Formula & Symmetry & System & Method & Holes' conductivity mass on HSE06's bands [mₑ] \\
\hline
PbAu2Cl8 & I422 & - & a thermal average over PBEsol's bands (fitted to HSE06's, with spin-orbit coupling) & 3.921 \\
sodium beryllium nitride (NaBeN) & P-6m2 & carriers: holes & a thermal average over PBEsol's bands (fitted to HSE06's, with spin-orbit coupling) & 1.152 \\